At the MS2 level, orthopyroxene-type GeMnO3 (remark: in its own antiferromagnetic order) shows a magnetization M of 0.00 μB/atom. As measured, PbF2 (Fm-3m) has a refractive index of 1.73 (cubic, at 2000 nm). At the PBE0 level, PbF2 (space group Fm-3m) (remark: of the electrons alone, at long wavelengths) shows a refractive index (RI) of 1.73 and a n_max − n_min of 0.000.